Calculated properties

* Mo2Zn (10-10) surface (#164), 19.1 Å film: r2SCAN density of states N(E) averaged over approximately EF ± 0.2 eV 0.580 states/eV per atom
* MoAl4 (100) surface (#87), 13.1 Å film: HSE06 density of states N(E) averaged over approximately EF ± 0.2 eV 0.295 states/eV per atom